Calculated properties

formula; symmetry; case; method; remark; result
α-quartz SiO2(0001) with 9.7 geminal silanols per nm²; -; "C atom (bonded to 2 H, C and Al; one of 3 alike) of intact adsorbed AlEt3, coverage 0.70 per nm²"; PBEsol ΔSCF on r²SCAN+rVV10 geometries; not checked against measurements; C 1s binding energy minus that of C with bonds to 2 H, C and Al in triethylaluminium vapour -1.01 eV
monoclinic HfO2; P21/c; C on O's site next to F on O's site, charge -1, on the O site with 4 Hf at 2.14 to 2.25 Å and the O site with 3 Hf at 2.04 to 2.14 Å, atom: C with 4 Hf at 2.11 to 2.14 Å, 1 F at 2.60 Å and 2 O at 2.68 to 2.73 Å, part of the defect; HSE06 ΔSCF on r²SCAN geometries; such values missed their lab check; C 1s BE shift referenced to the C_i defect with charge +4 -12.19 eV
O-covered Mo(110) (0.50 ML, threefold sites, 2×1); -; "C atom (in C3H7Cl2Si; bonded to 2 H and 2 C) of reacted Si(nPr)Cl3 (split into C3H7Cl2Si (on O) and Cl (on Mo)), coverage = 0.89/nm2"; PBEsol ΔSCF on r²SCAN+rVV10 geometries; "not checked against measurements; other products may be lower"; core-level C 1s binding-energy shift (relative to C bonded to 2 H and 2 C in gaseous Si(nPr)Cl3, after adding the adsorbate-free surface's work function) -1.29 eV
O-precovered Ru(0001) (0.25 ML, hcp sites, 2×2); -; C atom (bonded to 2 O and C) of intact adsorbed EtCOOH, coverage = 0.99/nm2; PBEsol ΔSCF on r²SCAN+rVV10 geometries; not checked against measurements; C 1s core-electron binding energy shift (ΔCEBE) from C bonded to 2 O and C in an isolated EtCOOH molecule, with the adsorbate-free slab's work function added -2.08 eV